DFT results

Task: estimate the r2SCAN ΔSCF on r2SCAN+rVV10 geometries result for a C atom (bonded to 3 H and Si; C-Si 1.85 Å; one of 2 alike) of intact adsorbed SiMe3(NMe2) on bare Si(111), with adatoms and rest atoms (2×2) (coverage 0.65 per nm²) (remark: not checked against measurements; the real surface's full reconstruction is left out).
Answer: XPS chemical shift of C 1s with respect to C bonded to 3 H and one Si in gaseous (dimethylamino)trimethylsilane 0.10 eV, initial-state component of the C 1s chemical shift with respect to C with one Si and 3 H neighbours in N,N-dimethyltrimethylsilylamine vapour 1.61 eV and core-hole screening contribution to the C 1s BE shift with respect to C bonded to 3 H and one Si in the free Me3SiNMe2 molecule -1.51 eV

Q: What does PBEsol ΔSCF on r2SCAN+rVV10 geometries give for a C atom (bonded to 3 H and C; one of 4 alike) of intact adsorbed Hf(OEt)4 on amorphous SiO₂ with 4.1 OH groups/nm² (coverage = 0.34/nm2) (remark: not checked against measurements; one small patch, and a learned potential made the glass; the surface is metastable, as it has a lower form; at best metastable, as a reacted form is lower)?
A: The core-level C 1s binding-energy shift (relative to C bonded to 3 H and C in gaseous Hf(OEt)4) is -0.40 eV.

Task: estimate the PBEsol ΔSCF on r2SCAN+rVV10 geometries result for a C atom (in C4H10AlO; bonded to H, O and 2 C) of the adsorbed product of the step AlMe2(OiPr) → AlMe(OiPr)* + Me* on W(110) (clean surface) (coverage = 0.88/nm2) (remark: not checked against measurements; the product may have lower forms).
Answer: core-level C 1s binding-energy shift (relative to C bonded to H, O and 2 C in gaseous AlMe2(OiPr), after adding the adsorbate-free surface's work function) -0.74 eV

Task: estimate the PBEsol ΔSCF on r2SCAN+rVV10 geometries result for a C atom (bonded to 2 H, C and Ga; C-C 1.53 Å, C-Ga 1.99 Å; one of 2 alike) of intact adsorbed GaEt3 on bare GaAs(110) (coverage 0.74 per nm²) (remark: not checked against measurements; at best metastable, as a reacted form is lower).
Answer: core-level binding-energy shift of C 1s with respect to C bonded to 2 H, C and Ga in GaEt3 vapor -1.26 eV

Q: What does PBEsol ΔSCF on r2SCAN+rVV10 geometries give for a C atom (bonded to H and 2 C; one of 2 alike) of intact adsorbed pyridine on bare (112̄0) face of 4H-SiC (coverage = 0.93/nm2) (remark: not checked against measurements)?
A: The C 1s XPS binding-energy shift relative to C bonded to H and 2 C in pyridine vapour, averaged over 2 such atoms is -1.64 eV.

Task: estimate the HSE06 ΔSCF on r2SCAN+rVV10 geometries result for a C atom (bonded to N and 2 C; C-N 1.36 Å, C-C 1.40 to 1.41 Å) of intact adsorbed benzotriazole on bare anatase-phase TiO₂ (101) substrate (coverage = 0.86/nm2) (remark: not checked against measurements).
Answer: core-level C 1s binding-energy shift (relative to C bonded to N and 2 C in gaseous benzotriazole, 1.38, 1.40 and 1.41 Å from its heavy neighbours) -0.09 eV

Task: estimate the HSE06 ΔSCF on r2SCAN+rVV10 geometries result for a C atom (bonded to 3 H and Al, and to Al of the surface; one of 2 alike) of intact adsorbed AlMe2(OiPr) on clean α-Al₂O₃(0001) (coverage = 0.73/nm2) (remark: not checked against measurements; at best metastable, as a reacted form is lower).
Answer: chemical shift of the carbon 1s binding energy relative to carbon bound to 3 H and Al in dimethylaluminium isopropoxide vapour -0.09 eV

Task: estimate the HSE06 ΔSCF on r2SCAN+rVV10 geometries result for a C atom (in C2H5O; bonded to 2 H, O and C) of reacted EtOH (split into C2H5O (on Zr) and H (on O)) on bare monoclinic ZrO2(001) (coverage 0.93 per nm²) (remark: not checked against measurements; the surface is metastable, as it has a lower form; other products may be lower).
Answer: C 1s core-electron binding-energy shift referenced to the C with 2 H, O and C neighbours in gas-phase EtOH -0.70 eV

Q: What does RPBE ΔSCF on r2SCAN+rVV10 geometries give for a C atom (bonded to 3 H and Si; one of 2 alike) of intact adsorbed SiMe2Cl2 on Ir(111) (clean surface) (coverage = 0.98/nm2) (remark: not checked against measurements; at best metastable, as a reacted form is lower)?
A: The core-level C 1s binding-energy shift (relative to C bonded to 3 H and Si in gaseous SiMe2Cl2, after adding the adsorbate-free surface's work function) is -1.14 eV.

Q: What does RPBE ΔSCF on r2SCAN+rVV10 geometries give for a C atom (in C10H14CuO4; bonded to H, 2 C and Cu) of the adsorbed product of the step Cu(acac)2 → Cu(acac)* + acac* on Cu(111) (clean surface) (coverage = 1.14/nm2) (remark: not checked against measurements; the product may have lower forms)?
A: The XPS chemical shift of C 1s vs. C bonded to 4 H in CH₄(g) (adsorbate-free surface work function added) is -2.13 eV.

Task: estimate the r2SCAN ΔSCF on r2SCAN+rVV10 geometries result for a C atom (in C11H24N3Zr; bonded to H, 2 C and Zr; one of 5 alike) of reacted ZrCp(NMe2)3 (turned into C11H24N3Zr (with H from the slab, on Ga and O)) on amorphous InGaZnO₄ with 6.9 OH groups/nm² (coverage = 0.86/nm2) (remark: not checked against measurements; one small patch, and a learned potential made the glass; the surface is metastable, as it has a lower form; other products may be lower).
Answer: shift in C 1s binding energy relative to the C with H, 2 C and Zr neighbours in gaseous ZrCp(NMe2)3 -0.03 eV

Task: estimate the r2SCAN ΔSCF on r2SCAN+rVV10 geometries result for a C atom (bonded to 3 H and Pt; C-Pt 2.12 Å) of intact adsorbed Pt(MeCp)Me3 on clean (100) facet of the cubic polymorph of TaN (distorted structure) (coverage = 0.65/nm2) (remark: not checked against measurements; the thin slab distorts; the surface is metastable, as it has a lower form; partly dissociated, with a bond stretched by over 18%; the slab is probably too thin, so it may be 0.4 eV off).
Answer: C 1s XPS chemical shift vs. C bonded to 3 H and Pt in gas-phase (MeCp)PtMe3 (adsorbate-free surface work function added) -2.08 eV, initial-state part of the C 1s shift (relative to C bonded to 3 H and Pt in gaseous Pt(MeCp)Me3, after adding the adsorbate-free surface's work function) -0.13 eV and final-state (screening) part of the C 1s shift (relative to C bonded to 3 H and Pt in gaseous Pt(MeCp)Me3, after adding the adsorbate-free surface's work function) -1.95 eV

Task: estimate the PBEsol ΔSCF on r2SCAN+rVV10 geometries result for a C atom (in C6H18N3Ti; bonded to 3 H and N; one of 6 alike) of the adsorbed product of the step O-H* + Ti(NMe2)4 → O-Ti(NMe2)3* + HNMe2 on hydroxylated bixbyite In₂O₃(111) surface with 3.4 bridging OH groups per nm² (coverage = 0.56/nm2) (remark: not checked against measurements; the product may have lower forms).
Answer: C 1s core-level shift referenced to C with 3 H neighbours and one N neighbour in Ti(NMe2)4 vapour, averaged over 8 such atoms -1.05 eV

Task: estimate the HSE06 ΔSCF on r2SCAN+rVV10 geometries result for a C atom (in C2H5Zn; bonded to 2 H, C and Zn) of the adsorbed product of the step O-H* + ZnEt2 → O-ZnEt* + C2H6 on Ge(100)-(2×1), with one OH and one H on each dimer, and every OH on the same side of the row (coverage 0.78 per nm²) (remark: not checked against measurements; the product may have lower forms).
Answer: core-level C 1s binding-energy shift relative to C bonded to 2 H, C and Zn in gaseous ZnEt2 -1.05 eV

Task: estimate the PBEsol ΔSCF on r2SCAN+rVV10 geometries result for a C atom (in C8H24N4Ta; bonded to 3 H and N; one of 8 alike) of the adsorbed product of the step Ta(NMe2)5 → Ta(NMe2)4* + NMe2* on bare m-HfO₂(1̄11) surface (coverage = 0.76/nm2) (remark: not checked against measurements; the product may have lower forms).
Answer: ΔEB(C 1s) relative to C bonded to 3 H and N in the free Ta(NMe2)5 molecule 0.20 eV

Q: What does r2SCAN ΔSCF on r2SCAN+rVV10 geometries give for a C atom (bonded to H and 2 C, and to Si and Co of the surface) of intact adsorbed NiCp2 on CoSi₂(111) without adsorbates, its outer trilayer consisting of one Co plane between two Si planes (coverage = 0.91/nm2) (remark: not checked against measurements; partly dissociated, with a bond stretched by over 18%)?
A: The XPS chemical shift of C 1s vs. C bonded to 4 H in CH₄(g) (adsorbate-free surface work function added) is -1.14 eV, the initial-state C 1s binding energy shift (vs. C bound to 4 H in gaseous CH₄, work function of the adsorbate-free surface added) is 2.97 eV and the final-state (FS) term of the C 1s CLS (ref. C bound to 4 H in CH₄ gas, adsorbate-free surface WF added) is -4.11 eV.

Task: estimate the r2SCAN ΔSCF on r2SCAN+rVV10 geometries result for a C atom (in C4H10AlO; bonded to 3 H and Al) of the adsorbed product of the step N-H* + AlMe2(OiPr) → N-AlMe(OiPr)* + CH4 on NH/TiN(111) (1 ML, bulk-continuation N sites) (coverage = 1.08/nm2) (remark: not checked against measurements; an idealized termination; the product may have lower forms; the hole is probably overscreened in this small cell).
Answer: ΔBE (C 1s, adsorbate-free surface WF added) vs. C bonded to 3 H and Al in the gas-phase DMAI monomer, AlMe2(OiPr) -2.89 eV and final-state (screening) part of the C 1s shift (relative to C bonded to 3 H and Al in gaseous AlMe2(OiPr), after adding the adsorbate-free surface's work function) -1.57 eV

Task: estimate the HSE06 ΔSCF on r2SCAN+rVV10 geometries result for a C atom (in a molecule with no bond to the surface; bonded to 4 C; one of 2 alike) of intact adsorbed 2,2,6,6-tetramethyl-3,5-heptanedione (enol) on (0001) surface of β-Si₃N₄ with NH₂ and NH coverages of 6.0 and 6.0 nm⁻² (coverage = 0.67/nm2) (remark: not checked against measurements).
Answer: core-level C 1s binding-energy shift (relative to C bonded to 4 C in gaseous Hthd, a mean over 2 such atoms) -0.90 eV

Q: What does r2SCAN ΔSCF on HSE06 geometries give for a C atom (bonded to 1 H at 1.10 Å and 3 Si at 1.92 to 1.97 Å; bonded to the added H; 3.8 Å into the 4H-SiC from the interface at the Si face (0001) of 4H-SiC) at interstitial H (charge +1; 4.5 Å into the 4H-SiC from the interface at the Si face (0001) of 4H-SiC) in a stack of 4H-SiC with SiO₂ films on its polar faces (model 3) (remark: atoms' shifts narrowly missed their lab check; one small model of the interface)?
A: The C 1s CLS vs. the same atom with the defect absent is 1.72 eV.

Task: estimate the r2SCAN ΔSCF on r2SCAN+rVV10 geometries result for a C atom (in C5HF4O2; bonded to H and 2 C, and to 2 Ti of the surface) of reacted hexafluoroacetylacetone (enol) (split into C5HF4O2 (on Ti), 2 × F (on Ti) and H (on Ti)) on Ti(0001) (clean surface) (coverage = 0.84/nm2) (remark: not checked against measurements; other products may be lower).
Answer: core-level C 1s binding-energy shift (relative to C bonded to H and 2 C in gaseous Hhfac, after adding the adsorbate-free surface's work function) -2.56 eV, initial-state part of the C 1s shift (relative to C bonded to H and 2 C in gaseous Hhfac, after adding the adsorbate-free surface's work function) 0.20 eV and final-state (screening) part of the C 1s shift (relative to C bonded to H and 2 C in gaseous Hhfac, after adding the adsorbate-free surface's work function) -2.76 eV

Task: estimate the PBEsol ΔSCF on r2SCAN geometries result for a nearest-neighbor C_As–O_As pair in zinc-blende aluminium arsenide (charge 0, atom: C with 4 Al at 1.94 to 2.03 Å, part of the defect) (remark: such values missed their lab check; one k-point can split like atoms by about 0.3 eV).
Answer: C 1s binding energy minus that of carbon substituting for arsenic in charge state -1 0.41 eV

Task: estimate the RPBE ΔSCF on r2SCAN+rVV10 geometries result for a C atom (in C6H14N; bonded to H, N and 2 C; one of 2 alike) of the adsorbed product of the step SiH3(NiPr2) → SiH3* + NiPr2* on Al(111) (clean surface) (coverage = 0.91/nm2) (remark: not checked against measurements; the product may have lower forms).
Answer: core-level C 1s binding-energy shift (relative to C bonded to H, N and 2 C in gaseous SiH3(NiPr2), after adding the adsorbate-free surface's work function) -1.83 eV

Q: What does RPBE ΔSCF on r2SCAN+rVV10 geometries give for a C atom (bonded to 3 H and C; 3.8 Å above the adsorbate-free surface's top heavy atom) of intact adsorbed AlEt3 on Co(0001) (clean surface) (coverage = 1.19/nm2) (remark: not checked against measurements; partly dissociated, with a bond stretched by over 18%; at best metastable, as a reacted form is lower; the hole is probably overscreened in this small cell)?
A: The core-level C 1s binding-energy shift (relative to C bonded to 3 H and C in gaseous AlEt3, after adding the adsorbate-free surface's work function) is -1.03 eV.

Q: What does HSE06 ΔSCF on r2SCAN+rVV10 geometries give for a C atom (bonded to O, and to Al of the surface) of intact adsorbed CO on partially F-terminated AlN(0001) (three F to every four top Al atoms) (coverage = 1.00/nm2) (remark: not checked against measurements; the slab has an unscreened polarization field; a bond of the surface opens; less sure, as electrons probably drifted into a level that the hole pulls down)?
A: The C 1s BE shift (reference: C attached to O in CO vapor) is -0.63 eV.

Q: What does r2SCAN ΔSCF on r2SCAN+rVV10 geometries give for a C atom (bonded to 3 H and N; one of 8 alike) of intact adsorbed Hf(NMe2)4 on clean (100) surface of MgO (coverage = 0.71/nm2) (remark: not checked against measurements)?
A: The carbon 1s core-electron binding-energy shift relative to C bonded to 3 H and N in gaseous Hf(NMe2)4, averaged over 8 such atoms is -0.89 eV, the initial-state part of the C 1s shift relative to C bonded to 3 H and N in gaseous Hf(NMe2)4, a mean over 8 such atoms is 0.02 eV and the ΔEFS for C 1s relative to C bonded to 3 H and N in gaseous Hf(NMe2)4, mean of 8 such atoms is -0.91 eV.

Q: What does RPBE ΔSCF on r2SCAN+rVV10 geometries give for a C atom (in C14H17Ru; bonded to 2 H and C, and to 2 Ru of the surface) of the adsorbed product of the step Ru(EtCp)2 → C14H17Ru* + H* (Ru(EtCp)2 dissociates at a C-H bond of an ethyl's CH3) on Ru(0001)-(2×2) with 0.25 ML of O in hcp sites (coverage = 0.99/nm2) (remark: not checked against measurements; the product may have lower forms)?
A: The core-level C 1s binding-energy shift (relative to C bonded to H, 2 C and Ru in gaseous Ru(EtCp)2, the lower in binding energy of 2 such, after adding the adsorbate-free surface's work function) is -1.09 eV.

Q: What does r2SCAN ΔSCF on r2SCAN+rVV10 geometries give for a C atom (in CH3O; bonded to 3 H and O) of reacted MeOH (split into CH3O (on C) and H (on C)) on hydrogen-free diamond(100) (2×1) symmetric-dimer surface (coverage = 0.99/nm2) (remark: not checked against measurements; other products may be lower)?
A: The shift in carbon 1s binding energy from that of C bonded to 3 H and O in methanol vapor is -0.81 eV, the initial-state part of the C 1s shift (relative to C bonded to 3 H and O in gaseous MeOH) is 1.03 eV and the final-state (screening) part of the C 1s shift (relative to C bonded to 3 H and O in gaseous MeOH) is -1.84 eV.

Q: What does PBEsol ΔSCF on r2SCAN+rVV10 geometries give for a C atom (bonded to 3 H and C, and to Ti of the surface; one of 2 alike) of intact adsorbed Ti(OiPr)4 on pristine C54 TiSi₂(001) (coverage = 0.64/nm2) (remark: not checked against measurements; the thin slab distorts; the surface is metastable, as it has a lower form)?
A: The core-level C 1s binding-energy shift (relative to C bonded to 3 H and C in gaseous Ti(OiPr)4, after adding the adsorbate-free surface's work function) is -1.29 eV.

Q: What does PBEsol ΔSCF on r2SCAN+rVV10 geometries give for a C atom (bonded to 3 C and O) of intact adsorbed tBuOH on bare NiSi(010), in the setting Pnma, whose b is the shortest axis (coverage 0.89 per nm²) (remark: not checked against measurements; the thin slab distorts; the surface is metastable, as it has a lower form)?
A: The core-level C 1s binding-energy shift (relative to C bonded to O and 3 C in gaseous tBuOH, after adding the adsorbate-free surface's work function) is -0.23 eV.

Task: estimate the r2SCAN ΔSCF on r2SCAN+rVV10 geometries result for a C atom (in C4H13N2Si; bonded to 3 H and N; C-N 1.45 Å; one of 2 alike) of reacted SiH(NMe2)3 (split into C4H13N2Si (on Ga and N) and C2H6N (on Ga)) on clean (101̄0) surface of GaN (coverage = 1.01/nm2) (remark: not checked against measurements; other products may be lower).
Answer: C 1s XPS chemical shift vs. gas-phase SiH[N(CH3)2]3 (C bonded to 3 H and N) -0.42 eV, C 1s core-level shift in the initial-state approximation, referenced to C bonded to 3 H and N in gaseous HSi(NMe2)3 0.89 eV and screening part of the carbon 1s chemical shift, ref. C bound to 3 H and N in gaseous 3DMAS -1.31 eV